Calculations on a neutral Fe-site vacancy in Ta3MnFe8 (space group R3m) (at the Fe-rich extreme) with r²SCAN yield a formation energy of 2.49 eV.
Calculations on a neutral N-site vacancy in Hf3Al3N (space group Fd-3m) (at the N-rich extreme) with r²SCAN yield a formation energy of 3.70 eV.
Calculations on a neutral O vacancy in ZrSiO4 (space group I41/amd) (O-rich) with r²SCAN yield a formation energy of 6.08 eV.
Calculations on a neutral Te-site vacancy in ZnBe2Te3 (space group Cc) (at the Te-rich extreme) with r²SCAN+rVV10 yield a formation energy of 3.53 eV.
Calculations on a neutral N-site vacancy in UHf4N6 (space group Cmcm) (at the N-rich extreme) with r²SCAN yield a formation energy of 3.71 eV.
With r²SCAN, we obtain for a neutral S-site vacancy in CdBeS2 (space group Pna21) (at the S-rich extreme) a formation energy of 3.24 eV.
Calculations on a neutral Fe-site vacancy in Fe4Ni5 (space group I4/mmm) (at the Fe-rich extreme) with r²SCAN yield a formation energy of 1.93 eV.
With r²SCAN, we obtain for a neutral Ga-site vacancy in ZnGa2O4 spinel (at the Ga-rich extreme) a formation energy of 9.93 eV.
With r²SCAN, we obtain for a neutral O-site vacancy in BiBO3 (space group P21/c) (at the O-rich extreme) a formation energy of 4.85 eV.
With r²SCAN, we obtain for a neutral S-site vacancy in AgIrS2 (space group R-3m) (at the S-rich extreme) a formation energy of 2.49 eV.
Calculations on a neutral Rh-site vacancy in B2 ScRh (at the Rh-rich extreme) with r²SCAN yield a formation energy of 2.58 eV.
Calculations on a neutral Fe-site vacancy in Fe11Si5 (space group Pm-3m) (at the Fe-rich extreme) with r²SCAN yield a formation energy of 0.38 eV.
With r²SCAN+U, we obtain for a neutral O vacancy in Pb5Ti5O14 (space group P1) (O-rich) a formation energy of 5.24 eV.
With DFT-LDA, we obtain for a neutral Hf vacancy in Hf2Si (space group I4/mcm) (Hf-rich) a formation energy of 4.59 eV.
Calculations on a neutral N vacancy in Li3BN2 (space group P42/mnm) (N-rich) with r²SCAN yield a formation energy of 4.74 eV.
With r²SCAN, we obtain for a neutral N-site vacancy in Zr7NbN8 (space group Fm-3m) (at the N-rich extreme) a formation energy of 3.21 eV.
Calculations on a neutral O vacancy in La4Ir6O19 (space group I23) (O-rich) with GGA-PBEsol yield a formation energy of 2.42 eV.
With r²SCAN, we obtain for a neutral K-site vacancy in Cs12KAu4 (space group Im-3) (at the K-rich extreme) a formation energy of 0.06 eV.
With r²SCAN+rVV10, we obtain for a neutral S vacancy in α-SnS (space group Pnma) (S-rich) a formation energy of 2.49 eV.
Calculations on a neutral O vacancy in ZnNiSi2O6 (space group C2/c) (O-rich) with r²SCANh yield a formation energy of 5.47 eV.
With r²SCAN, we obtain for a neutral Ca vacancy in CaPtSn (space group Pnma) (Ca-rich) a formation energy of 2.99 eV.
Calculations on a neutral Ni-site vacancy in NiCd (space group Fd-3m) (at the Ni-rich extreme) with r²SCAN yield a formation energy of 0.80 eV.
With r²SCAN, we obtain for a neutral Ni-site vacancy in Mg3Ni4Si4 (space group Immm) (at the Ni-rich extreme) a formation energy of 2.10 eV.
With r²SCAN+rVV10, we obtain for a neutral Ag-site vacancy in Ag2HgSnTe2S2 (space group C2) (at the Ag-rich extreme) a formation energy of 0.53 eV.